At the ωB97M-V/SMD//B3LYP-D4 level, OH⁻-induced splitting of Ti(OH)<sub>3</sub>-OTi(OH)<sub>3</sub> (TiO<sub>2</sub> model cluster) at its Ti–O bond under aqueous conditions (4 further explicit waters, etchant at 1 mol/L, hydrolysis) (remark: this method missed its lab check; includes the metal's uptake of water; the metal may hold too few waters; forms with a further bridge, which can be much lower, were left out) shows an E<sub>elec</sub>(RC) rel. to isolated reactants of -138.5 kJ mol⁻¹, a ZPE-uncorrected electronic energy of the Ti–O scission saddle point relative to the separated-reactant limit of -95.5 kJ mol⁻¹ and an electronic energy change from the isolated reactants to the product complex of -109.3 kJ mol⁻¹.
According to optB88-vdW//rev-vdW-DF2, the reaction Ti(N(CH3)2)3(Cp)* → Ti(N(CH3)2)2(Cp)* + N(CH3)2* on Si-terminated C54-TiSi2(111) precovered with 3.3 N(CH3)2 per nm² (1.82 nm² cell) (remark: the same calculation in rev-vdW-DF2 missed its lab check on clean surfaces' barriers) has a forward activation barrier from the adsorbed reactant of 1.79 eV and an E<sub>TS</sub> − E(gas-phase reactant) of 0.83 eV.
At the DFT-HSE06 level, Zn on the Al site adjacent to Si on the Al site in alpha-aluminum(III) oxide (charge -1, spin 1/2, about C1 symmetry, nucleus: O with 3 Al at 1.80 to 1.91 Å, 2.3 Å from the atom with the most spin) (remark: this charge is never the stable one) shows a principal component of A(¹⁷O) with the smallest absolute value of -85.2 MHz, an intermediate-magnitude principal value of the ¹⁷O hyperfine tensor of -85.3 MHz, an oxygen-17 hyperfine interaction tensor eigenvalue farthest from zero of -121 MHz and a core-polarization contribution to the ¹⁷O isotropic hyperfine coupling constant of 8.19 MHz.
According to DFT-HSE06, a substitutional Ga impurity in diamond (carbon) (charge 0, spin 1/2, about C3v symmetry, nucleus: Ga with 4 C at 1.78 to 1.86 Å, part of the defect, 1.86 Å from the atom with the most spin) has a nuclear quadrupole coupling constant (NQCC) of gallium-69 of 88.0 MHz, a η of 0.00, a Voronoi spin population of the atom of 0.078 electrons, a local s-channel spin population (PAW-sphere projection) of -0.006 electrons, a l = 1 component of the spin population in the atom's PAW sphere of 0.109 electrons and a d-projected spin magnetization within the atom's PAW sphere of 0.034 electrons.
At the optB88-vdW//rev-vdW-DF2 level, the elementary step MoOCl<sub>4</sub>* → MoCl<sub>4</sub>* + O* on tetragonal MoSi<sub>2</sub>(112) (Si termination) with CH<sub>3</sub> pre-adsorbed at 6.5 per nm² (1.24 nm² cell) (remark: the same calculation in rev-vdW-DF2 missed its lab check on clean surfaces' barriers; the surface itself rearranges; the layer rearranges into a higher form than its reference, and a lower one may exist; an adsorbed state may be short-lived; the layer has a lower arrangement that the search missed; the saddle has no imaginary mode on a rigid slab; may include a further rebuilding of the surface) shows a forward activation barrier from the adsorbed reactant of 1.44 eV.
At the rev-vdW-DF2 level, Hf(NH2)Cp2 adsorbed on Hf/N-terminated HfN(100) shows a minimum adsorbate–surface Hf–N distance of 2.20 Å, a shortest bond from adsorbate Hf to surface Hf of 3.00 Å, a minimum adsorbate–surface C–Hf distance of 2.39 Å, a minimum adsorbate–surface N–Hf distance of 2.24 Å, a maximum Hf-C bond length within the adsorbate of 2.51 Å and a longest C-C bond length in the adsorbate of 1.50 Å.
At the RPBE on rescaled r²SCAN geometries level, a free-standing (10-10) slab, 0.8 nm thick, of Pd<sub>2</sub>Al<sub>3</sub> (P-3m1) (7 atomic layers, both faces Al-terminated) (remark: not checked against measurements) shows an energy per atom relative to the bulk crystal at 0 K (excess atoms referenced to Al metal) of 0.309 eV atom⁻¹ and a 0 K surface excess energy per nominal area with a metallic Al reservoir for off-stoichiometric atoms of 1.22 J/m².
According to LAK on r²SCAN geometries, a Zn atom (bonded to 4 O at 1.94 to 2.13 Å) in amorphous Ga-Zn oxide (Ga:Zn = 1:2) (defect-free, quenched sample 7) (remark: such values missed their lab check; a learned potential made the glass) has a ⁶⁷Zn quadrupole coupling C_Q (eQV_zz/h) of 33.0 MHz.
According to DFT-HSE06, interstitial Co in diamond cubic Si (Fd-3m) (charge 0, spin 1/2, about D3d symmetry, nucleus: Si with 4 Si at 2.35 to 2.36 Å, 3.55 Å from the atom with the most spin, mean of 6 alike) (remark: not HSE06's ground state; the isotropic part lacks core polarization) has an A<sub>iso</sub>(²⁹Si) of -1.72 MHz and a ²⁹Si anisotropic HFCC A<sub>aniso</sub> (A∥ = A<sub>iso</sub> + 2A_aniso) of -0.61 MHz.
At the DFT-r2SCAN level, an ordered substitutional alloy with Hf occupying 1/16 of the Cu sites in copper (Fm-3m) (neutral Cu15Hf cell of symmetry Im-3m, in tension along [110], other stresses relaxed) shows a transverse strain perpendicular to the loading direction and to [001] at 1% tensile strain of 0.2 %, a transverse strain perpendicular to the loading direction and to [001] at 2.5% tensile strain of 0.5 %, a transverse strain perpendicular to the loading direction and to [001] at 3.8% tensile strain of 0.9 %, a transverse strain perpendicular to the loading direction and to [001] at 4.4% tensile strain of 1.0 %, a transverse strain perpendicular to the loading direction and to [001] at 5% tensile strain of 1.2 % and a transverse strain perpendicular to the loading direction and to [001] at 5.5% tensile strain of 1.4 %.
At the rev-vdW-DF2//r²SCAN+rVV10 level, Si<sub>2</sub>Cl<sub>6</sub> adsorbed on hydroxylated monoclinic HfO<sub>2</sub>(-111), with 2.3 terminal OH, 2.3 bridging OH and 2.3 H<sub>2</sub>O per nm² (coverage 0.76 per nm², intact) (remark: not checked against measurements; at best metastable, as a reacted form is lower in r2SCAN+rVV10; a bond of the surface opens) shows an electronic adsorption energy ΔE<sub>ads</sub>, exothermic negative of -1.32 eV.
At the HISS level, H_i close to the Si(001)–HfO<sub>2</sub> boundary (0.7 Å into the amorphous HfO2 from interface 1, the upper (001) face of Si against HfO2, bonded to 1 O at charge +1, bonded to 1 Hf + 1 Si at charge -1) (remark: one site in one model; shallow levels aren't counted; its depth differs with its charge) shows an equilibrium charge state for any Fermi level position in the Si gap of 1 e.
At the DD-RSH-CAM level, the Fe interstitial in bromellite (beryllium monoxide) (remark: a lower state may be missing; not converged with the cell's size; less sure for a partly filled d or f shell; the host's gap may be too wide; the guest may have taken a host atom's site; this method missed its lab check) shows a (0/2−) CTL above the VBM of 9.77 eV and a (0/2−) CTL below the CBM of 1.89 eV.
At the binary-encounter-Bethe (BEB) theory on G0W0 levels//ωB97X-D3(BJ) level, gaseous Ti(NMe2)3 (name: tris(dimethylamido)titanium) (remark: not checked against measurements) shows a total electron-impact ionization cross section Q<sub>ion</sub>(50 eV) of 29.7 Å², a total electron-impact ionization cross section Q<sub>ion</sub>(70 eV) of 31.2 Å², a total electron-impact ionization cross section Q<sub>ion</sub>(100 eV) of 30.3 Å², a total electron-impact ionization cross section Q<sub>ion</sub>(200 eV) of 24.0 Å², a total electron-impact ionization cross section Q<sub>ion</sub>(500 eV) of 14.1 Å² and a total electron-impact ionization cross section Q<sub>ion</sub>(1000 eV) of 8.54 Å².
At the LAK on r²SCAN geometries level, an O atom (bonded to 3 Ga; 3.96 Å from the defect) at an O vacancy (charge +2; the missing O was bonded to 3 Ga; nearest metals Ga at 2.0 Å, Ga at 2.2 Å, Ga at 2.6 Å, Ga at 3.1 Å and Ga at 3.4 Å) in am-Ga<sub>2</sub>O<sub>3</sub> (remark: such values missed their lab check; a learned potential made the glass) shows a ¹⁷O quadrupole coupling C_Q (eQV_zz/h) of 4.84 MHz.
According to PW6B95-D3(BJ)//ωB97X-D3(BJ), gaseous Ni(EtCp)(HCOO) (remark: the singlet is spin-contaminated, so the true gap may be twice this) has a relative energy of the singlet (triplet taken as zero) of 23.8 kJ mol⁻¹.
According to DD-RSH-CAM, Ag on the Zn site in MgZn<sub>3</sub>Se<sub>4</sub> (P-43m) (an ordered alloy) (remark: this method missed its lab check) has a most positive thermodynamically stable charge state of 1 e and a lowest value of q among the stable charge states of -1 e.
According to RPBE + harmonic transition-state theory on rescaled rev-vdW-DF2 geometries and vibrations, outward N diffusion at stepped Rh(211) (the most weakly bound atom of an adsorbed layer of 9.9 N atoms/nm² (7 per cell), with the others left on the surface, from its most stable site 2.15 to 4.3 Å deep to that up to 2.15 Å deep) (remark: not checked against measurements; metastable, as a structure with another adatom moved lies lower; a whole plane shifted sideways, so it may depend on the slab's size) has a log₁₀[k(200 °C)/s⁻¹] of 4.9, a log₁₀[k(300 °C)/s⁻¹] of 6.3 and a log₁₀[k(400 °C)/s⁻¹] of 7.3.
According to r²SCAN+rVV10 with HSE06 band edges, the Cr interstitial in MgZnSe<sub>2</sub> (P-4m2) (an ordered alloy, with the pure elements as reservoirs) (remark: a lower state may be missing; not checked against measurements) has a defect formation energy with E<sub>F</sub> halfway between the VBM and CBM of 1.44 eV and an equilibrium charge state for a mid-gap Fermi level of 1 e.
At the r²SCAN+rVV10 level, the reaction CCl4(g) → CCl3* + Cl* (dissociative adsorption; CCl3 goes to the As atom and Cl to the Ga atom) at the two atoms of one dimer (bare Ga and bare As) on clean GaAs(001)-c(4×4)α (the dimer is the middle one of its block, 1.28 nm² cell) (remark: this method missed its lab check on barriers) shows a transition-state energy relative to the adsorbed state of 0.37 eV, a ΔE<sub>TS</sub> with reactants at infinite separation as reference of -0.25 eV, a reverse barrier of 1.65 eV and an overall energy barrier (largest rise from any state to a later one) of 0.37 eV.
According to HSE06 on r²SCAN geometries, Si-doped BP (F-43m, 6.25% of P sites substituted, 2.7×10²¹ cm⁻³) (periodic array of neutral dopants, at the undoped r2SCAN lattice, no spin-orbit coupling) (remark: not checked against measurements; the Fermi level is uncertain) has an E<sub>VBM</sub> − E<sub>F</sub> of 0.511 eV and an ε<sub>c</sub> − ε<sub>F</sub> of 2.244 eV.
At the HSE06-D3(BJ)//r²SCAN+rVV10 level, the reaction Al(N2H4)* + 3 F* → AlF3(N2H4)(g) at the added Al atom (originally bonded to 5 F) on α-AlF<sub>3</sub>(01-12) plus one AlF<sub>3</sub> unit (1.92 nm² cell) (remark: not checked against measurements; a state may be metastable) shows a desorption energy of the volatile etch product of 3.40 eV.
According to RPBE on r²SCAN geometries, the recoil ejection of Mo from the surface of H/Mo(110) at a coverage of 10.7 atoms/nm² (kick along the outward normal to the Mo atom, which has 10 Mo-Mo and 3 Mo-H bonds to the surface and lies 1.06 Å below the highest atom, 0.84 nm² cell at 0 K) (remark: the same calculation in r2SCAN missed its lab check on differences between elements' cohesive energies) has an unrelaxed removal energy of neutral Mo (all atoms fixed) of 7.64 eV.
According to HSE06 ΔSCF on r²SCAN+rVV10 geometries, an O atom (in C6O5W; bonded to C; 5.2 Å above the adsorbate-free surface's top heavy atom; one of 2 alike) of reacted W(CO)6 (split into C6O5W (on Al and N) and O (on Al)) on bare (10-10) face of AlN (coverage 1.08 per nm²) (remark: its lab check passed, but had no case like this; other products may be lower) has an O 1s BE (vs. E<sub>vac</sub> of the adsorbate-free surface, one-point calibration to experiment) of 537.93 eV.